When aluminium sulfide [Imm2] (temperature: 300) is calculated with DFT-r2SCAN, the highest principal lattice thermal conductivity (LTC) at room temperature from an r2SCAN phonon BTE calculation is 28.66 W m-1 K-1, the mean κ_lat at room temperature with no phonon–isotope scattering (r2SCAN phonon BTE) is 18.63 W m-1 K-1, the 4-phonon to total scattering rate ratio for heat-carrying modes (phonon BTE, r2SCAN, 300 K) is 12.6 %, the Λ at κ_cum/κL = 0.5 (r2SCAN phonon BTE, 300 K) is 58.2 nm, the lattice thermal conductivity κa at room temperature from r2SCAN BTE calculations is 28.66 W m-1 K-1 and the lattice thermal conductivity along the b axis at room temperature (BTE, r2SCAN) is 14.54 W m-1 K-1. We ran Boltzmann equation in r²SCAN+U on Ni5O8 [R-3m] (temperature: 300) (remark: without scattering by spins) and found that its mean phonon thermal conductivity κph at room temperature calculated using r2SCAN with a Hubbard U correction is 30.2 W m-1 K-1, its κ_lat along the lowest-conductivity axis (T = 300 K, BTE, r²SCAN+U) is 12.63 W m-1 K-1 and its κ_lat anisotropy ratio (max/min) at room temperature from BTE calculations using r2SCAN with a Hubbard U correction is 3.09. We ran DFT-PBEsol on CdBa4Sb3O12 [Im-3m] and found that its bulk modulus is 133 GPa. We ran DFT-r2SCAN on the (110) surface plane of RuSi2 [Cmce] and found that its workfunction is 4.96 eV. We ran DFT-r2SCAN on CsKrF3 [Cmmm] and found that its mass density is 4.08 g/cc, its formation energy with respect to competing phases is 115 meV atom⁻¹ and its E_coh is 1.82 eV/atom. When zinc oxide [F-43m] is calculated with DFT-r2SCAN, the bulk modulus is 150 GPa. In experiments on ZnO (hexagonal, P63mc), the bulk modulus is 143 GPa (293 K, polycrystal average from single-crystal data). We ran strained cells' stresses (r²SCAN+rVV10) on AuBeCuSiTe4 [I-4] (temperature: 600, bands: hse06, carriers: electrons, doping: 19) and found that its input longitudinal modulus for the AMSET calculation is 99 GPa. We ran DD-r²SCANH with spin-orbit coupling on zinc silicate-III [Pnma] and found that its difference between the lowest direct and fundamental band gaps (E_dir − Eg) in DD-r2SCANH is 0.00 eV. We ran DFT-HSE06 on Zr7Ca2O16 [R-3] and found that its calculated smallest direct band-gap energy Eg,dir is 5.62 eV. When the (112) surface plane of Ga4Ag4Ba3 [Immm] is calculated with DFT-r2SCAN, the γ_surf is 0.61 J m-2. When the (021) surface plane of Cr11Rb8Cs2Te16 [Cm] is calculated with DFT-r2SCAN, the γ_surf is 0.20 J m-2. We ran DFT-r2SCAN on V2Ba2TlCsO8 [P21] and found that its cell volume per atom is 18.0 A^3/atom. When SmHfZr4GeNbO16 [P2221] is calculated with DFT-r2SCAN (remark: 4f levels left out), the calculated smallest direct band-gap energy Eg,dir is 4.21 eV. We ran DFT-r2SCAN on the (3-1-21) surface plane of InAu3Ag3 [R3] and found that its γ_surf is 0.82 J m-2. We ran r²SCANh on AlCuLa2O6 [R-3] and found that its E_f is -2.92 eV/atom. When Pd8AuGe2 [C2/m] is calculated with DFT-r2SCAN, the cell volume per atom is 15.3 A^3/atom.